DFT results

(2×1) phase of Cl-covered Si(001), reaction Si2H6(g) + Cl* → SiH3* + SiH3Cl(g) (exchange with a surface group; the two bonds swap partners) at a surface Si atom, 2.36 nm² slab cell | transition-state theory on rev-vdW-DF2//r²SCAN+rVV10 (remark: not checked against measurements) | log10 of the number of barrier crossings per second per free site from the gas at 1 Torr, 400 °C: -14.3 | log10 of the number of barrier crossings per second per free site from the gas at 1 Torr, 600 °C: -10.6 | log10 of the number of barrier crossings per second per free site from the gas at 1 Torr, 800 °C: -8.3 | log10 of the number of barrier crossings per second per free site from the gas at 1 Torr, 1000 °C: -6.6 | log10 of the rate constant in s⁻¹ from the adsorbed state at 400 °C: -6.0